Simulation summary

Task: estimate the r2SCAN+rVV10 shifted to the HSE06 gap result for C14H15FO3S (P-1).
Answer: long-wavelength index of refraction 1.72, ε∞ 2.97, real part of the complex refractive index at 589 nm 1.76, birefringence Δn at long wavelengths 0.233, Δn(589 nm) 0.275 and Vd 23

Task: estimate the r²SCAN result for LiPb2InO6 (R3).
Answer: Pb 6s electron count per atom (filled states) 1.0, VBM-referenced center of mass of the occupied Pb 6s partial DOS -6.48 eV, Pb 6p electron count per atom (filled states) 0.9, VBM-referenced center of mass of the occupied Pb 6p partial DOS -2.84 eV, In 5s electron count per atom (filled states) 0.5 and VBM-referenced center of mass of the occupied In 5s partial DOS -4.21 eV

Task: estimate the r2SCAN shifted to the HSE06 gap result for Ba2LaTaO6 (#12).
Answer: long-wavelength index of refraction 2.02, ε∞ 4.06, real part of the complex refractive index at 589 nm 2.06, birefringence Δn at long wavelengths 0.019, Δn(589 nm) 0.021 and Vd 36

Q: What does r2SCAN+rVV10 give for C16H18FNO2 (#5)?
A: The formation energy from the elements is -0.24 eV atom⁻¹.

Q: What does r²SCAN give for CoIr2Al3 (#123)?
A: The logarithmic derivative of the magnetic moment with respect to volume is 2.42 and the bulk modulus is 227 GPa.

Task: estimate the r²SCAN result for Tl2RhF8 (#12).
Answer: density of states at the Fermi level 0.22 per eV per atom

Task: estimate the r²SCAN result for Li3Np2TiS6 (#12).
Answer: net magnetization 0.00 μ_B/atom

Q: What does r2SCAN shifted to the HSE06 gap give for Na8P2S (#12)?
A: The long-wavelength index of refraction is 2.39, the ε∞ is 5.73, the real part of the complex refractive index at 589 nm is 2.69, the birefringence Δn at long wavelengths is 0.106, the Δn(589 nm) is 0.312 and the energy at which direct absorption first reaches 1 per micrometre is 1.41 eV.